Calculations on PbZrS3 [Pnma] (biaxially strained by -1.2% in the (010) plane) with PBE yield a mean electron effective mass of 0.83 m_e. Calculations on CdZnSe2 [P3m1] with PBE yield a mean electron effective mass of 0.08 m_e. Calculations on InScZnO4 [R3m] (biaxially strained by -1.6% in the (11-20) plane) with PBE yield a mean electron effective mass of 0.27 m_e. With PBE, we obtain for calcite-type GaBO3 (biaxially strained by +3% in the (0001) plane, cell otherwise fixed) a mean electron effective mass of 0.47 m_e.